First-principles data

InGaZnO4 (amorphous, quench rate = 3 K/ps), Zn atom (neighbours O at 1.92, 1.99, 2.01 and 2.25 Å; nearest metal Zn at 3.04 Å; 3.04 Å from the defect) at an O vacancy (charge +2; the missing O was bonded to 1 In, 1 Ga and 2 Zn; nearest metals Zn at 1.8 Å, Zn at 1.8 Å, Ga at 2.7 Å, In at 3.0 Å and Zn at 3.0 Å)
functional: HSE06 on r²SCAN geometries
remark: such values missed their lab check; a learned potential made the glass; includes a lasting rearrangement of the glass
nuclear quadrupole coupling constant C_Q of ⁶⁷Zn: 30.9 MHz
η (EFG): 0.79